tantalum carbide (space group Fm-3m), freestanding 0.76-nm-diameter nanowire oriented along the [100] direction, 18 atoms per repeat, as Ta9C9 by RPBE on rescaled r2SCAN geometries (remark: not checked against measurements) => excess energy over the bulk crystal (0 K) 0.688 eV/atom, excess energy per nominal surface area (0 K) 1.84 J/m²
Mo3Al (space group Pm-3n), freestanding (100) thin film (t = 1.42 nm), 11 atomic layers, both faces Al/Mo-terminated by PBEsol on rescaled r2SCAN geometries (remark: not checked against measurements) => excess energy over the bulk crystal (0 K, surplus atoms referred to Al metal) 0.372 eV/atom, excess energy per nominal surface area (0 K, surplus atoms referred to Al metal) 2.83 J/m²
Pt2Al3 (space group P-3m1), freestanding (01-12) thin film (t = 0.42 nm), 6 atomic layers by DFT (r2SCAN) (remark: not checked against measurements) => excess energy over the bulk crystal (0 K) 0.752 eV/atom, excess energy per nominal surface area (0 K) 1.60 J/m²
hafnium nitride (space group Fm-3m), freestanding (100) thin film (t = 2.93 nm), 13 atomic layers by RPBE on rescaled r2SCAN geometries (remark: not checked against measurements) => excess energy over the bulk crystal (0 K) 0.063 eV/atom, excess energy per nominal surface area (0 K) 1.26 J/m²
tantalum disilicide (space group P6222), freestanding 0.82-nm-diameter nanowire oriented along the [10-10] direction, 30 atoms per repeat, as Ta10Si20 by PBEsol on rescaled r2SCAN geometries (remark: not checked against measurements) => excess energy over the bulk crystal (0 K) 1.029 eV/atom, excess energy per nominal surface area (0 K) 2.34 J/m²
hafnium disilicide (space group Cmcm), freestanding 1.3-nm-diameter nanowire oriented along the [100] direction, 30 atoms per repeat, as Hf10Si20 by RPBE on rescaled r2SCAN geometries (remark: not checked against measurements; partly reconstructed from the ideal cut) => excess energy over the bulk crystal (0 K) 0.482 eV/atom, excess energy per nominal surface area (0 K) 1.52 J/m²
RhSi (space group Pnma), free-standing 0.46 nm thick (010) film, 3 atomic layers by DFT (r2SCAN) (remark: not checked against measurements; magnetic here, unlike the bulk, perhaps spuriously) => excess energy over the bulk crystal (0 K) 0.725 eV/atom, excess energy per nominal surface area (0 K) 1.97 J/m²
Ta2N (space group P-3m1), free-standing 0.81 nm diameter [2-1-10] nanowire, 12 atoms per repeat, as Ta8N4 by PBEsol on rescaled r2SCAN geometries (remark: not checked against measurements) => excess energy over the bulk crystal (0 K) 1.260 eV/atom, excess energy per nominal surface area (0 K) 3.10 J/m²